Nb2O2F3 (space group C2/c, no. 15), under biaxial strain of +2% in the (001) plane / PBEsol / energy relative to the unstrained structure 5.485 meV atom⁻¹ / mean biaxial stress (tension positive) 3.584 GPa
MgZnSn2O6 (space group Pm, no. 6), uniaxially strained by +1% along [010] / PET-OMAD-S (machine-learned potential) / energy relative to the unstrained structure 0.288 meV atom⁻¹ / stress along the uniaxial loading direction (positive for tension) 0.770 GPa
orthorhombic NiGe (space group Pnma, no. 62), under biaxial strain of -2% in the (010) plane / MACE-MPA-0 (machine-learned potential) / energy relative to the unstrained structure 3.726 meV atom⁻¹ / mean biaxial stress (tension positive) -2.167 GPa
S (space group P3221), +1.5% uniaxial strain along [1-100] / PET-MAD-S 1.6+D3(BJ) (machine-learned potential) / energy relative to the unstrained structure 0.162 meV atom⁻¹ / stress along the uniaxial loading direction (positive for tension) 0.132 GPa
NiAs-type MoN (space group P63/mmc), -4.5% uniaxial strain along [0001], other dimensions held / PET-OMAD-S (machine-learned potential) / energy relative to the unstrained structure 47.29 meV atom⁻¹ / stress along the uniaxial loading direction (positive for tension) -36.31 GPa
γ-TaNO, uniaxially strained by -0.8% along [001] / MACE-MPA-0 (machine-learned potential) / energy relative to the unstrained structure 0.713 meV atom⁻¹ / stress along the uniaxial loading direction (positive for tension) -2.048 GPa
CsCl-type CsAu, uniaxially strained by +2.4% along [001] / LDA / energy relative to the unstrained structure 0.729 meV atom⁻¹ / stress along the uniaxial loading direction (positive for tension) 0.306 GPa
Li4Fe4As3Bi (space group P4mm, no. 99), uniaxially strained by -0.8% along [001] / MACE-MPA-0 (machine-learned potential) / energy relative to the unstrained structure 0.253 meV atom⁻¹ / stress along the uniaxial loading direction (positive for tension) -0.643 GPa
Sn2HfTiO6 (space group Amm2, no. 38), uniaxially strained by +1.2% along [001] / PET-MAD-S 1.6 (machine-learned potential) / energy relative to the unstrained structure 0.632 meV atom⁻¹ / stress along the uniaxial loading direction (positive for tension) 1.240 GPa
B2 CuZr, under biaxial strain of +2% in the (111) plane / PET-MAD-S 1.6 (machine-learned potential) / energy relative to the unstrained structure 6.106 meV atom⁻¹ / mean biaxial stress (tension positive) 2.886 GPa
Y3InN4 (space group R-3m), -1.2% biaxial strain in the (0001) plane / PBE / energy relative to the unstrained structure 4.734 meV atom⁻¹ / mean biaxial stress (tension positive) -4.505 GPa
ordered Mo0.5W0.5S2 (space group P-6m2, no. 187), under biaxial strain of -1% in the (0001) plane / PBE+D3(BJ) / energy relative to the unstrained structure 3.441 meV atom⁻¹ / mean biaxial stress (tension positive) -3.048 GPa
RhCo2Pt3 (space group P4/mmm, no. 123), uniaxially strained by +0.5% along [100] / MACE-MPA-0 (machine-learned potential) / energy relative to the unstrained structure 0.318 meV atom⁻¹ / stress along the uniaxial loading direction (positive for tension) 1.454 GPa
GaTe, sheet, +2% uniaxial strain in its plane, at right angles to a shortest lattice vector / PBEsol / energy relative to the unstrained structure 2.068 meV atom⁻¹ / 2D uniaxial stress σ (positive in tension) 1.072 N/m
wurtzite CuCl (space group P6_3mc, no. 186), uniaxially strained by +1% along [1-100] / PBE / energy relative to the unstrained structure 0.145 meV atom⁻¹ / stress along the uniaxial loading direction (positive for tension) 0.302 GPa
PbSn4Se5 (space group I4/mmm, no. 139), under biaxial strain of +1.6% in the (001) plane / optB88-vdW / energy relative to the unstrained structure 5.715 meV atom⁻¹ / mean biaxial stress (tension positive) 1.899 GPa
Al3PN2 (space group Cmc2_1, no. 36), uniaxially strained by -3% along [001] / CHGNet 0.3.0 (machine-learned potential) / energy relative to the unstrained structure 3.892 meV atom⁻¹ / stress along the uniaxial loading direction (positive for tension) -3.006 GPa
BiTeCl (space group P63mc), +2% biaxial strain in the (0001) plane / revPBE+D3(BJ) / energy relative to the unstrained structure 4.130 meV atom⁻¹ / mean biaxial stress (tension positive) 1.021 GPa
Ta2MoCo9 (space group R-3m, no. 166), uniaxially strained by -1.6% along [0001] / PET-OMat-S (machine-learned potential) / energy relative to the unstrained structure 3.492 meV atom⁻¹ / stress along the uniaxial loading direction (positive for tension) -5.974 GPa
Ti3NbN4 (space group I4/mmm, no. 139), under biaxial strain of -0.5% in the (110) plane / CHGNet 0.3.0 (machine-learned potential) / energy relative to the unstrained structure 0.352 meV atom⁻¹ / mean biaxial stress (tension positive) -1.122 GPa
tsumoite (BiTe), applied [0001]–[1-100] shear of +4.5% / PBE+D3(BJ) / energy relative to the unstrained structure 8.892 meV atom⁻¹ / σ_shear 1.922 GPa
ordered Mg0.75Cd0.25O (space group Pm-3m, no. 221), under biaxial strain of -1% in the (110) plane / PET-OMAD-S (machine-learned potential) / energy relative to the unstrained structure 2.081 meV atom⁻¹ / mean biaxial stress (tension positive) -3.179 GPa
GaAlN2 (space group P3m1), +1% biaxial strain in the (0001) plane / PET-OMat-S (machine-learned potential) / energy relative to the unstrained structure 3.005 meV atom⁻¹ / mean biaxial stress (tension positive) 4.151 GPa
Mg17La2 (space group P6_3/mmc, no. 194), under biaxial strain of -2% in the (11-20) plane / PET-MAD-S 1.6 (machine-learned potential) / energy relative to the unstrained structure 5.936 meV atom⁻¹ / mean biaxial stress (tension positive) -1.996 GPa
CdTe, uniaxially strained by +0.5% along [111] / PBE+D3(BJ) / energy relative to the unstrained structure 0.129 meV atom⁻¹ / stress along the uniaxial loading direction (positive for tension) 0.236 GPa
ordered ZnS0.5Se0.5 (space group Pmn2_1, no. 31), under biaxial strain of +1.6% in the (010) plane / vdW-DF-cx / energy relative to the unstrained structure 3.547 meV atom⁻¹ / mean biaxial stress (tension positive) 1.716 GPa
fluorite-type CoSi2, (001) plane strained biaxially by +1.5%, remaining dimensions unchanged / PET-OMAD-S (machine-learned potential) / energy relative to the unstrained structure 7.701 meV atom⁻¹ / mean biaxial stress (tension positive) 6.230 GPa
ordered W0.5Mo0.5Al5 (space group P312, no. 149), under biaxial strain of +2% in the (0001) plane / PET-OMAD-S (machine-learned potential) / energy relative to the unstrained structure 9.194 meV atom⁻¹ / mean biaxial stress (tension positive) 4.631 GPa
Cd6SSe5 (space group P3m1), +1.12% shear strain between [0001] and [11-20] / PET-OMat-S+D3(BJ) (machine-learned potential) / energy relative to the unstrained structure 0.130 meV atom⁻¹ / σ_shear 0.137 GPa
HfSSe, isolated sheet, uniaxial strain εxx = +1.6%, x ∥ shortest lattice vector / PBE / energy relative to the unstrained structure 2.338 meV atom⁻¹ / 2D uniaxial stress σ (positive in tension) 1.185 N/m
Cd4S3Se (space group R3m), -1% biaxial strain in the (0001) plane / Stillinger-Weber (force field) / energy relative to the unstrained structure 2.133 meV atom⁻¹ / mean biaxial stress (tension positive) -1.357 GPa
OsRuAs4 (space group P2/m, no. 10), uniaxially strained by +1.5% along [001] / PBE / energy relative to the unstrained structure 4.059 meV atom⁻¹ / stress along the uniaxial loading direction (positive for tension) 5.084 GPa